[r2SCAN] CaTi3Bi4 (Fmmm): net magnetization = 0.00 μB/atom
[PBE] Ti5SiSb2 (I4/mcm): volume = 17.4 Å^3/atom
[rev-vdW-DF2] 2H-TaSe2: formation energy per atom = -0.81 eV per atom
[HSEsol] Rb2CuP3S9 (P-1): volume = 27.9 Å^3/atom
[PBE] FeTeCl7 (R3m): formation energy per atom = -0.74 eV per atom
[r2SCAN] RbAlMo2O8 (P-3): volumetric mass density = 3.61 g/cm^3, energy above the convex hull of competing phases = -20 meV atom⁻¹, energy of cohesion = 5.64 eV per atom
[r2SCAN] BaTiF5 (P212121): formation energy per atom = -3.92 eV per atom
[r2SCAN] CaAu4Zn2 (I4/mmm): volumetric mass density = 12.46 g/cm^3, energy above the convex hull of competing phases = -7 meV atom⁻¹, energy of cohesion = 3.17 eV per atom, DOS at E_F = 0.29 per eV per atom
[r2SCAN+U, with Eu²⁺ and U = 5 eV] Li2CaEu2F8 (I4/mmm): bottom of the unoccupied 4f states (r2SCAN+U) = 14.7 eV, uppermost filled 4f level position calculated with r2SCAN + Hubbard U = 3.9 eV
[HISS] Cs2LiAlF6 (R-3m): calculated E_g (HISS) = 10.75 eV, offset of the lowest direct gap above the band gap calculated with HISS = 0.06 eV
[r2SCAN] MnCuAsS (Cmcm): volumetric mass density = 5.04 g/cm^3, energy of cohesion = 3.61 eV per atom, DOS at E_F = 0.228 per eV per atom
[r2SCAN] LaMgPtIn3 (Cmcm): volume = 23.9 Å^3/atom
[r2SCAN+rVV10] LiHg2InTe4 (I-42m): G-modulus = 12 GPa, elastic modulus = 33 GPa
[PBEsol, quasi-harmonic to first order] ScSbTe (P4/nmm): orientationally averaged linear TEC α at T = 300 K (GGA-PBEsol) = 14.2 ppm/K, mean linear CTE (300–1000 K, PBEsol) = 14.7 ppm/K, average Grüneisen parameter at 300 K (PBEsol) = 1.84
[r2SCAN] LaScO3 (R-3c): volumetric mass density = 5.79 g/cm^3, energy of cohesion = 7.11 eV per atom; vs experimental value: LaScO3 (perovskite, Pnma): density 5.786 g/cm³ (from unit-cell volume)
[r2SCAN+rVV10] BaLuCuTe3 (Cmcm): volume = 30.1 Å^3/atom
[r2SCAN] CuFeO(AsO4) (C2/c): largest local moment = 3.89 μB, magnetic polarization J = 0.00 T, energy change from FM to the most stable non-FM ordering = -73 meV per magnetic atom
[HSE06] SrAgTeF (P4/nmm): volume = 22.9 Å^3/atom
[r2SCAN] TaVCo2As2 (Pmn21): volumetric mass density = 10.40 g/cm^3, energy of cohesion = 5.03 eV per atom, DOS at E_F = 0.469 per eV per atom
[r2SCAN+U+rVV10] LiTi2Cl6 (P-1): formation energy per atom = -1.91 eV per atom
[r2SCAN] Ni3Se2 (Ia-3d): net magnetization = 0.00 μB/atom
[r2SCAN] SrRhSn2 (Cmcm): volume = 25.8 Å^3/atom
[r2SCAN+rVV10] K2Co4As2Cl (Cmmm) (remark: the magnetic order is undecided): net magnetization = 0.63 μB/atom
[r2SCAN+U] Co2AsO6 (Pnn2): energy change from FM to the most stable non-FM ordering = 1 meV per magnetic atom